WC run on zirconium(IV) sulfide, sheet, uniaxial ε = -1.5% along the shortest lattice translation finished: strain energy Es = 2.376 meV per atom, 2D uniaxial stress σ (positive in tension) = -1.196 N/m
DFT-PBEsol run on SnGeBi₄Se₈, sheet, both in-plane lattice constants changed by +2.4% finished: strain energy Es = 7.884 meV per atom, mean normal membrane stress (tension positive) = 2.534 N/m
Tersoff (force field) run on 4H-silicon carbide in P6₃mc, +2% axial strain along [112̄0] at fixed cross-section finished: strain energy Es = 6.141 meV per atom, uniaxial stress σ (positive in tension) = 9.389 GPa
MACE-MPA-0+D3(BJ) (machine-learned potential) run on CuPt-type In₀.₅Ga₀.₅P, +0.75% (0001) biaxial strain finished: strain energy Es = 1.166 meV per atom, average in-plane stress (tensile positive) = 1.064 GPa